First-principles data

At the r2SCAN+rVV10 level, AlInLi<sub>2</sub>Se<sub>2</sub>S<sub>2</sub> (C2, monoclinic) shows a formation energy from the elements of -1.2 eV per atom.

At the DFT-r2SCAN level, MgGeN<sub>2</sub> (magnesium germanium nitride) (Cm, monoclinic) shows a formation energy from the elements of -0.6 eV per atom.

At the PBEsol+D3 level, Bi<sub>3</sub>Rb<sub>3</sub>Te<sub>2</sub>SSe<sub>3</sub> (Cm, monoclinic) (remark: doubtful: it includes the strain energy of another functional's geometry) shows a formation energy from the elements of -0.7 eV per atom.

According to DFT-HSE06, ZnNaCsS<sub>2</sub> (C2/c, monoclinic) has a formation energy from the elements of -1.2 eV per atom.

At the PET-MAD-S 1.6 (machine-learned potential) level, AlHCl (I4/mmm) shows a formation energy from the elements of -0.2 eV per atom.

At the DFT-PBEsol level, AuCaBa<sub>2</sub> (P4/mmm, tetragonal) shows a formation energy from the elements of -0.3 eV per atom.

According to r2SCAN+SOC, MgCu2SiS3Se (Cm) has a formation energy from the elements of -0.8 eV per atom.

At the r2SCAN+rVV10 level, PbCs<sub>2</sub>Br<sub>2</sub>ClI (I4mm, tetragonal) (remark: doubtful: it includes the strain energy of another functional's geometry) shows a formation energy from the elements of -1.8 eV per atom.

According to DFT-HSE06, wurtzite ZnSe (P63mc) (remark: doubtful: it includes the strain energy of another functional's geometry) has a formation energy from the elements of -0.9 eV per atom. As measured, ZnSe (F-43m) has a formation enthalpy of -159.1 kJ/mol (298 K).

According to LAK, Mg<sub>4</sub>HgSe<sub>4</sub>Te (Imm2, orthorhombic) (remark: doubtful: it includes the strain energy of another functional's geometry) has a formation energy from the elements of -1.0 eV per atom.

According to optB86b-vdW, Ba3Al2Zn (P4/mmm) (remark: doubtful: it includes the strain energy of another functional's geometry) has a formation energy from the elements of -0.1 eV per atom.

At the DFT-PBEsol level, ZnSrBaAsSb (Pm, monoclinic) shows a formation energy from the elements of -0.9 eV per atom.

At the DFT-r2SCAN level, MnCr7 (I4/mmm) (remark: doubtful) shows a formation energy from the elements of 0.0 eV per atom.

According to DFT-r2SCAN, HgMg<sub>2</sub>N<sub>2</sub> (I4/mmm, tetragonal) has a formation energy from the elements of -0.4 eV per atom.

At the DFT-PBEsol level, Ag<sub>3</sub>LiKNBr<sub>2</sub> (R3m, rhombohedral) shows a formation energy from the elements of -0.3 eV per atom.

At the DFT-HSE06 level, IrNaS<sub>2</sub> (P3m1, trigonal) shows a formation energy from the elements of -0.8 eV per atom.